Simulation summary

RhIn3K3O8 in R-3m, #166 / r2SCAN meta-GGA / cell volume per atom 15 Å3/atom
Cu4Y3Ge2 in P-62m, #189 / r2SCAN meta-GGA / reflection dip wavelength λ_dip 580 nm / reflectivity at the bottom of the spectral dip 45 %
SnRhSc in P63/mmc, #194 / r2SCAN meta-GGA / volume-specific absorption cross-section σ_abs/V of a small sphere in H₂O (400–700 nm) 16 μm²/μm³ / volume-specific absorption cross-section σ_abs/V of a small sphere in H₂O (700–1350 nm) 7.5 μm²/μm³
BiAlAu6 in P4/mmm, #123 / r2SCAN meta-GGA / volume-specific absorption cross-section σ_abs/V of a small sphere in H₂O (400–700 nm) 17 μm²/μm³ / volume-specific absorption cross-section σ_abs/V of a small sphere in H₂O (700–1350 nm) 2.9 μm²/μm³